Simulation summary

- Nb3Sb2S6 in P63/mcm: DFT (r2SCAN) theoretical band gap with SOC 0.00 eV
- Tl2Cd(CO3)2 in R-3m, rhombohedral: r2SCAN+rVV10 V/N 14 Å³/atom